Computed values

formula & symmetry & system & method & energy relative to the R3 ordering with 75% unlike pairs [meV per atom] \\
\hline
In2GaAlS6 & R3 & R3 order with 12% unlike pairs & PET-OMat-S (machine-learned potential) & -0.191 \\